According to RPBE on r2SCAN geometries, Re on the Al site (Re_Al) in Ti-Al compound TiAl3 (space group I4/mmm, no. 139) (most favorable crystallographically distinct site, rich conditions limited only by the pure elements or spontaneous vacancies, no other intermetallics or compounds included) (remark: not checked against measurements) has a solution energy of Re under Ti-rich conditions, relative to bulk Re of 0.38 eV and a solution energy of Re under Al-rich conditions, relative to bulk Re of 0.90 eV. At the optB86b-vdW on r2SCAN geometries level, Re on the vanadium site (Re_V) in V2N (vanadium nitride) (space group P-31m, no. 162) (rich limits from the elemental reference phases or the onset of spontaneous vacancy formation, neglecting secondary compound phases) (remark: not checked against measurements) shows a solution energy of Re under V-rich conditions, relative to bulk Re of 1.70 eV and a solution energy of Re under N-rich conditions, relative to bulk Re of 0.06 eV. According to RPBE on r2SCAN geometries, Nb on the Si site (Nb_Si) in Ni2Si (nickel silicide) (space group Pnma, no. 62) (remark: not checked against measurements) has a dissolution energy of Nb with elemental bulk Nb and Si as reference states of 1.73 eV. According to HSE06 on r2SCAN geometries, an interstitial Ir atom in low-density a-SiO2 (-1 charge state, Fermi level at the middle of the gap, averaged over supercells using the most stable site in each) (remark: not checked against measurements; the glass is a bond-switching model) has a solution energy relative to a free Ir atom of -0.43 eV. At the PBEsol on r2SCAN geometries level, In on the C site (In_C) in Ta2C (tantalum carbide) (space group P-3m1, no. 164) (remark: not checked against measurements) shows a dissolution energy of In with bulk In and diamond as reference states of 9.50 eV. At the PBEsol on r2SCAN geometries level, Li on the Ti site (Li_Ti) in TiSi2 (titanium silicide) (space group Cmcm, no. 63) (remark: not checked against measurements) shows a dissolution energy of Li with elemental bulk Li and Ti as reference states of 2.27 eV. At the RPBE on r2SCAN geometries level, Pt on the Rh site (Pt_Rh) in RhSi (rhodium silicide) (space group Pnma, no. 62) (rich limits from the elemental reference phases or the onset of spontaneous vacancy formation, neglecting secondary compound phases) (remark: not checked against measurements) shows a solution energy of Pt under Rh-rich conditions, relative to bulk Pt of 0.17 eV and a solution energy of Pt under Si-rich conditions, relative to bulk Pt of -1.41 eV. At the PBEsol on r2SCAN geometries level, a single interstitial In atom in a-Y2O3 (+2 charge state, Fermi level at the middle of the gap, averaged over supercells using the most stable site in each) (remark: not checked against measurements; a learned potential made the glass; the glass settled further in some cells) shows an E_sol (ref. bulk In) of 0.88 eV and a solution energy relative to a free In atom of -1.84 eV.